When an O atom (bonded to 1 In, 1 Ga and 1 Zn; 2.38 Å from the defect) at an O vacancy holding one H (charge +1; as H on metal; the missing O was bonded to 1 In, 1 Ga and 2 Zn; nearest metals Zn at 1.7 Å, Zn at 1.9 Å, Ga at 2.2 Å, In at 2.5 Å and Zn at 3.1 Å) in a-InGaZnO4 (low density, 4.75 g/cc) is calculated with HSE06 on r2SCAN geometries (remark: such values missed their lab check; a learned potential made the glass), the quadrupole coupling C_Q of ¹⁷O is 4.48 MHz.
When an O atom (bonded to 2 In and 1 Zn; 3.84 Å from the defect) at interstitial H (charge -1; as H on metal; nearest metals Zn at 1.8 Å, In at 1.8 Å, Ga at 2.3 Å, Zn at 2.6 Å and In at 3.5 Å) in amorphous In-Ga-Zn-O (In:Ga:Zn = 3:1:2) is calculated with LAK on r2SCAN geometries (remark: such values missed their lab check; a learned potential made the glass; usually not the lowest form at this charge), the quadrupole coupling C_Q of ¹⁷O is 4.60 MHz.